- gas-phase reaction GaMe2Ph → GaMe2 + Ph: ωB97M(2)//PBE0-D3(BJ) (remark: not checked against measurements) bond dissociation enthalpy at 298 K 373.1 kJ/mol